At the r2SCAN level, an O atom (bonded to 2 In, 1 Ga and 1 Zn; 3.79 Å from the defect) at an O vacancy (charge +2; the missing O was bonded to 1 In, 1 Ga and 2 Zn; nearest metals Ga at 2.0 Å, Zn at 2.1 Å, Zn at 2.2 Å, In at 2.4 Å and Ga at 3.5 Å) in amorphous InGaZnO4 (remark: not checked against measurements; a learned potential made the glass; without the cell's charged background, about 0.2 eV higher per unit of positive charge; with the core hole its sign may differ) shows an initial-state O 1s binding energy relative to the average for oxygen in the defect-free film of 0.89 eV and an initial-state O 1s core-level binding energy shift relative to the same atom in the defect-free structure of 0.09 eV.